{"formula": "reaction AlH(Me-amd)* → Al(Me-amd)* + H* on Al/Cu-terminated η2-CuAl(001) (axes b < c < a)", "case": "Me-amd: N,N'-dimethylacetamidinate", "xc": "harmonic transition-state theory on r²SCAN+rVV10//rev-vdW-DF2", "remark": "the same calculation in rev-vdW-DF2 missed its lab check on barriers; the barrier may be too low, as DFT didn't follow the whole path", "log10 of the forward rate constant in s⁻¹ at 200 °C": 0.9, "log10 of the forward rate constant in s⁻¹ at 300 °C": 3.4, "log10 of the forward rate constant in s⁻¹ at 400 °C": 5.1, "log10(k_rev/s⁻¹) at 300 °C, per site at unit coverages": 10.7}
{"formula": "the reaction SiH4* → SiH3* + H* on Si-terminated NbSi2(10-12) precovered with 9.1 Cl per nm²", "case": "1.53 nm² cell", "xc": "optB88-vdW//rev-vdW-DF2", "remark": "the same calculation in rev-vdW-DF2 missed its lab check on clean surfaces' barriers; the surface itself rearranges; an adsorbed state may be short-lived; the layer has a lower arrangement that the search missed; the layer rearranges into a higher form than its reference, and a lower one may exist; the search may have missed a lower arrangement of the layer; may include a further rebuilding of the surface; the barrier may be far too high, as the top wasn't joined to the reactant; no saddle, as the path falls straight to the products", "barrier along the proposed path, relative to the adsorbed reactant [eV]": 0.74}
{"formula": "the sublimation Ta2(C3H9NSi)2(NMe2)6(s) → Ta2(C3H9NSi)2(NMe2)6(g) (C3H9NSi has SMILES C[Si](C)(C)[N-2])", "case": "molecular crystal, space group P-1, 6 formula units per primitive cell", "xc": "rev-vdW-DF2", "remark": "this method missed its lab check on differences between like compounds; this functional's sublimation energies depend on the pseudopotentials", "E_sub (no ZPE or thermal corrections) [kJ mol⁻¹]": 138.5, "estimated sublimation enthalpy ΔH_sub at 298 K (static ΔE_sub − 2RT) [kJ mol⁻¹]": 133.6, "energy required to separate the crystal into isolated molecules frozen at their crystal geometry [kJ mol⁻¹]": 142.1, "monomer relaxation energy E(optimized) − E(crystal geometry) [kJ mol⁻¹]": -3.6}
{"formula": "HfZrO4", "sg": "P-1", "case": "beryllium on the zirconium site, alloy with an ordered atomic arrangement", "xc": "DD-RSH-CAM", "ε(+2/+1) − Ev [eV]": 1.66, "Ec − ε(+2/+1) [eV]": 4.87}
{"formula": "non-crystalline SiO2 carrying 4.1 OH per nm² of surface", "case": "C atom (in a molecule with no bond to the surface; bonded to H and 2 C; one of 5 alike) of intact adsorbed benzaldehyde, adsorption density 0.69 nm⁻²", "xc": "r²SCAN ΔSCF on r²SCAN+rVV10 geometries", "remark": "not checked against measurements; one small patch, and a learned potential made the glass; the surface is metastable, as it has a lower form; at best metastable, as a reacted form is lower", "core-level C 1s binding-energy shift (relative to C bonded to H and 2 C in gaseous benzaldehyde, a mean over 5 such atoms) [eV]": -0.50, "initial-state part of the C 1s shift (relative to C bonded to H and 2 C in gaseous benzaldehyde, a mean over 5 such atoms) [eV]": 0.31, "final-state (screening) part of the C 1s shift (relative to C bonded to H and 2 C in gaseous benzaldehyde, a mean over 5 such atoms) [eV]": -0.81}
{"formula": "MoOCl4* → MoCl4* + O* on Si-terminated tetragonal MoSi2(112) with 16.9 preadsorbed Si atoms/nm²", "case": "lateral cell area: 1.24 nm²", "xc": "optB88-vdW//rev-vdW-DF2", "remark": "the same calculation in rev-vdW-DF2 missed its lab check on clean surfaces' barriers; the surface itself rearranges; the layer rearranges into a lower form than its reference; the layer has a lower arrangement that the search missed; counts from the reactant's rearranged layer; only an estimate, as no saddle converged", "ETS − EIS, with the adsorbed reactant as initial state [eV]": 0.21, "reverse Ea relative to isolated adsorbed products [eV]": 1.70}
{"formula": "the reaction Al(N(CH3)2)(Cp)* → Al(N(CH3)2)* + (Cp)* on Al/Ru-terminated RuAl(110)", "xc": "harmonic transition-state theory on optB88-vdW//rev-vdW-DF2", "remark": "the same calculation in rev-vdW-DF2 missed its lab check on barriers", "log10(k_rev/s⁻¹) at 300 °C, per site at unit coverages": 8.7}
{"formula": "ZnO in the P63mc structure containing 5.9×10²⁰ hydrogen impurities per cubic centimeter on 1.39% of the oxygen lattice positions", "case": "periodically doped with neutral impurities, r2SCAN cell parameters from before doping, excluding SOC", "xc": "r2SCAN meta-GGA", "remark": "not checked against measurements", "ΔEV on doping (host-core aligned) [eV]": -0.026, "band-unfolding weight of the VBM state [%]": 95, "VBM weight on H [%]": 0.0, "host-core-aligned shift of the conduction band minimum (CBM) with doping [eV]": 0.089, "conduction-band-edge spectral weight after doping [%]": 97, "H-projected weight of the conduction-band edge [%]": 1.3}